Task: estimate the PBEsol result for a substitutional gold impurity at the nickel site in Pd₂Ni₂GeSi (space group P4mm, No. 99) (on 1 of 8 sublattice sites).
Answer: substitution energy 1.77 eV

Q: What does optPBE-vdW give for GdPdAl (space group P6̄2m, No. 189)?
A: The magnetic moment is 2.36 μB/atom.

Task: estimate the PBEsol+DMFT result for the (110) VCrIrSi surface (space group F4̄3m, No. 216) (film thickness 6.2 Å).
Answer: largest lasting moment of a d shell in the paramagnet 2.956 μB and largest instantaneous moment of a d shell 3.358 μB

Q: What does BEEF-vdW give for the (101̄1) rhombohedral vanadium sesquioxide surface (film thickness 6.0 Å) (remark: doubtful: it includes the strain energy of another functional's geometry)?
A: The surface energy is 1.45 J/m2.

Task: estimate the r2SCAN result for the neutral palladium vacancy (9-fold site) in palladium silicide (Pd₂Si) (space group P4/nmm, No. 129) (24 atoms/cell).
Answer: largest shift of a host atom 0.139 Å

Task: estimate the PET-OMat-S (machine-learned potential) result for the neutral silicon vacancy (10-fold site) in ZrTiGeSi₃ (space group C222₁, No. 20) (vs. pure elements, 36 atoms/cell).
Answer: formation energy 1.49 eV

Q: What does r2SCAN give for ScNiAl₄ (space group P2₁/m, No. 11)?
A: The density of states within about 0.4 eV of the Fermi level is 0.301 states/eV per atom.

Task: estimate the r2SCAN result for Pd₂AuCu₄ (space group Cmcm, No. 63).
Answer: mean distance from Pd to its 13 nearest neighbours 2.758 Å

Q: What does r2SCAN give for a substitutional germanium impurity at the aluminum site (5-fold site) in CaZn₂Al₂ (space group Cmme, No. 67) (on 1 of 12 sublattice sites)?
A: The lattice constant a is 5.888 Å, the lattice constant b is 5.900 Å, the lattice constant c is 11.03 Å, the mean distance from the doped site to its 5 nearest neighbours is 2.539 Å and the change in volume per atom is -0.386 %.

Task: estimate the HISS result for O substituting for F (site 2 of 6) in a sheet of ZnBi2F12 (2.78% O).
Answer: calculated widest gap near the Fermi level 5.219 eV, calculated gap between filled and empty levels 5.219 eV, net spin moment of the cell 1 μB and largest spin moment on one atom 0.911 μB

Q: What does AM05 give for a substitutional gallium impurity at the zinc site (site 2 of 2) in BaPdZn₂ (space group R3m, No. 160) (on 1 of 16 sublattice sites) (remark: doubtful: it includes the strain energy of another functional's geometry)?
A: The substitution energy is -0.32 eV.

Task: estimate the PBEsol+DMFT result for NiAg₂Al₃ (space group P6̄m2, No. 187).
Answer: largest lasting moment of a d shell in the paramagnet 0.041 μB and largest instantaneous moment of a d shell 0.921 μB

Task: estimate the r2SCAN+SOC result for neutral rhodium on the molybdenum site in MoRh₂ (space group Cmcm, No. 63) (36-site supercell, μ_Rh at the Rh-rich limit) (remark: doubtful: it includes the strain energy of another functional's geometry).
Answer: formation energy -0.45 eV

Task: estimate the LDA result for a neutral Zn-on-Pt antisite in Pt2CuZn (space group P4/mmm) (32-atom cell, from the pure elements).
Answer: formation energy -0.18 eV

Q: What does optB88-vdW give for a film, in (110) orientation, of Zr₂TiCu (thickness ≈ 11 Å, Ag substituted for the outermost Cu)?
A: The density of states within about 0.2 eV of the Fermi level is 1.120 states/eV per atom.

Task: estimate the r2SCAN+SOC result for a substitutional cadmium impurity at the palladium site in MgPd₃Au₃ (space group P6₃/m, No. 176) (on 1 of 12 sublattice sites) (remark: doubtful: it includes the strain energy of another functional's geometry).
Answer: substitution energy -0.11 eV

Q: What does r2SCAN+rVV10 give for a sheet of GeSeTe (space group P21/m) (1 layer)?
A: The electron affinity is 4.43 eV.

Q: What does PBEsol give for a film, in (311) orientation, of ytterbium trialuminide (YbAl₃) (thickness ≈ 8 Å, Ga substituted for the outermost Al) (remark: doubtful)?
A: The density of states within about 0.2 eV of the Fermi level is 0.808 states/eV per atom.

Q: What does rev-vdW-DF2 give for the (110) Mg₄ZnSn₃ surface (space group P4/mmm, No. 123) (film thickness 4.5 Å) (remark: doubtful)?
A: The density of states within about 0.2 eV of the Fermi level is 0.435 states/eV per atom.

Task: estimate the optB88-vdW result for a substitutional silicon impurity at the phosphorus site in monoclinic lithium barium phosphate (on 1 of 6 sublattice sites).
Answer: calculated widest gap near the Fermi level 4.502 eV and calculated gap between filled and empty levels 0.330 eV

Task: estimate the vdW-DF result for a substitutional rhenium impurity at the vanadium site in scheelite-type scandium vanadate (on 1 of 8 sublattice sites).
Answer: net spin moment of the cell 1.996 μB and largest spin moment on one atom 1.151 μB

Q: What does HSE06 give for the (100) surface of YCuBi2 (space group P4/nmm) (4.5 Å film)?
A: The calculated smallest direct gap is 0.587 eV.

Task: estimate the r2SCAN+rVV10 result for the (100) surface of Sr2MnO3F (space group P4/nmm) (7.6 Å film) (remark: not the ground state).
Answer: electron affinity 3.32 eV

Task: estimate the HSE03 result for HfCoSi (space group Pnma, No. 62).
Answer: density of states within about 0.4 eV of the Fermi level 0.505 states/eV per atom

Task: estimate the PBEsol+DMFT result for CuNiO₂ (space group C2/m, No. 12).
Answer: largest lasting moment of a d shell in the paramagnet 1.400 μB, largest instantaneous moment of a d shell 1.670 μB and mass enhancement of the quasiparticles 3.715

Q: What does HLE17 give for a sheet of ZrSHBr (remark: doubtful)?
A: The electron affinity is 6.07 eV.

Task: estimate the optB88-vdW result for plumboselite (Pb3SeO5) (space group Cmc21).
Answer: calculated widest gap near the Fermi level 2.644 eV and calculated gap between filled and empty levels 2.644 eV

Q: What does HSE03 give for the (110) Ta₂WCu surface (space group P4/mmm, No. 123) (film thickness 9.2 Å)?
A: The work function is 4.81 eV.

Q: What does PBEsol give for a substitutional indium impurity at the germanium site in Hf₂PdGe₂ (space group P4/mbm, No. 127) (on 1 of 12 sublattice sites)?
A: The density of states within about 0.4 eV of the Fermi level is 0.428 states/eV per atom.

Task: estimate the HSE06 result for a substitutional nitrogen impurity at the oxygen site (site 3 of 4) in Bi₂GeO₅ (space group Cm, No. 8) (on 1 of 20 sublattice sites).
Answer: substitution energy 5.21 eV

Task: estimate the r2SCAN+D3(BJ)-ATM result for Bi substituting for Sb (site 3 of 3) in In2Al4As3Sb3 (space group P3m1) (1 in 12).
Answer: substitution energy 0.60 eV

Task: estimate the PBEsol result for YScTa2O8 (space group P2).
Answer: onset of strong absorption (10 per μm) 4.459 eV, reflectance at 589 nm 16.42 %, refractive index at 589 nm 2.362, extinction coefficient at 589 nm 0.000, refractive index at 193 nm 2.050 and extinction coefficient at 193 nm 1.485